- interstitial C near the interface of nitrided SiO2 on the polar faces of 4H-SiC, 1.8 Å into the amorphous SiO2 from interface 1, the Si face, (0001), of 4H-SiC against nitrided SiO2, bonded to 1 C + 1 H at charge +2, bonded to 1 C + 2 Si at charge -2: HSE06 (remark: one site in one model; a metastable level; its rebonding leaves an atom further out short of a bond; the defect moves or rebonds away from this site; not converged with the cell's size; this method missed its lab check; includes rebonding) vertical (+1 → +2) level relative to the valence band maximum of 4H-SiC -0.38 eV, E(q = +2, geometry of q = +1) − E(q = +2, relaxed geometry) 1.05 eV, ΔQ (+2/+1) 7.6 amu^½ Å